Computed values

## Pd5Ta (Cmmm, No. 65)
PBEsol results
average volume per atom: 15 Å³/atom

## AlGa2La4 (R-3m, No. 166)
HSE06 results
ΔHf: -0.4 eV per atom

## AsKLi2 (R-3m, No. 166)
PBEsol results
K0: 21 GPa

## TaV2Si6 (C222)
MACE-MPA-0 (machine-learned potential) results
ΔHf: -0.5 eV per atom

## CO3Sr (Imm2, No. 44)
rSCAN results
calculated Eg^dir: 5.320 eV

## Co4Fe3Ga (P4/mmm, No. 123)
HSE06 results
net spin moment: 1.9 μB per atom

## La2NiP2 (I4/mmm, No. 139), (100) biaxial strain, ε = -1.5%
PBEsol results
average volume per atom: 23 Å³/atom

## AsSSi (P-1, No. 2)
PET-MAD-S 1.6+D3(BJ) (machine-learned potential) results
ΔHf: -0.4 eV per atom

## Pt7Pd (Fm-3m)
rMS-RPBEl results
near-Fermi-level density of states (DOS, window half-width ≈ 0.2 eV): 1.769 states/eV per atom

## AgAu3Hf2 (P4mm, No. 99)
PBEsol results
ΔHf: -0.5 eV per atom

## NbIrCo (P63/mmc), at 4 GPa
HSE06 results
calculated band gap: 0.0 eV

## chalcopyrite As2SnZn (I-42d, No. 122)
revTPSS results
remark: doubtful: it includes the strain energy of another functional's geometry
ΔHf: -0.1 eV per atom
expt.: formation enthalpy -58.6 kJ/mol

## Co6LuScTi4 (I4/mmm, No. 139), at 5 GPa
r²SCAN results
lowest Γ-point phonon frequency excluding acoustic modes (imaginary reported as negative): 98.59 cm⁻¹

## Br4I2Rb2Ti (C2/m, No. 12)
PBEsol results
remark: without LO-TO splitting
highest-frequency Γ mode without LO–TO splitting: 257 cm⁻¹

## AlInO6Y2 (Cm, No. 8), ε_biax = -3% in the (100) plane, all other strains zero
r²SCAN+rVV10 results
E(ε) − E(0): 31.18 meV atom⁻¹
average in-plane normal stress (+ tensile, − compressive): -14.04 GPa

## omega-Ti
PET-MAD-S 1.6 (machine-learned potential) results
lowest Γ-point phonon frequency excluding acoustic modes (imaginary reported as negative): 145.6 cm⁻¹